Calculated properties

* SnO, sheet, +4% uniaxial strain along a shortest lattice vector, other dimensions held: PBE+D3(BJ) conduction band minimum below the vacuum level 2.44 eV
* tetragonal HfO$_{8}$TiZr$_{2}$ [I-4], +2% strain applied along the [001] axis: revTPSS directionally averaged hole effective mass (harmonic mean) 1.569 m_0
* orthorhombic ordered W$_{0.5}$Mo$_{0.5}$ [Cmme], under an applied pressure of 3 GPa: vdW-DF-cx atomic volume 15.6 Å³ per atom
* orthorhombic B$_{2}$CoFe$_{2}$Ni [Pma2]: PET-OMat-S (machine-learned potential) B$_{0}$ 214 GPa